DFT results

Tl2AgPSe4 in I-4 | r²SCAN+rVV10 | E(VB) − E(VB−1): 0.67 eV
C14H14CdN4S2 in P21/c | r²SCAN+rVV10 | E(VB) − E(VB−1): 0.00 eV
cesium gold tantalum sulfide Cs2AuTaS4 in Fddd | r²SCAN+rVV10 | E(VB) − E(VB−1): 0.00 eV
beta-magnesium sulphate | r2SCAN meta-GGA | E(VB) − E(VB−1): 0.00 eV
C22H30N4O6 in P-1 | r²SCAN+rVV10 | E(VB) − E(VB−1): 0.86 eV
barium zinc arsenide BaZn2As2 in Fddd | r²SCAN+rVV10 | E(VB) − E(VB−1): 0.01 eV
Lu2Ti2O5Se2 in I4/mmm | r2SCAN meta-GGA | E(VB) − E(VB−1): 0.00 eV
C11H11Br2NO5 in P-1 | r²SCAN+rVV10 | E(VB) − E(VB−1): 0.06 eV
Rb2As2P in Fmmm | r²SCAN+rVV10 | E(VB) − E(VB−1): 0.60 eV
barium holmium sulfide BaHo2S4 in Pnma | r²SCAN+rVV10 | E(VB) − E(VB−1): 0.01 eV
C6H6 in Pbca | r²SCAN+rVV10 | E(VB) − E(VB−1): 0.00 eV
cesium rubidium palladium hydride CsRbPdH2 in R3m | r²SCAN+rVV10 | E(VB) − E(VB−1): 0.54 eV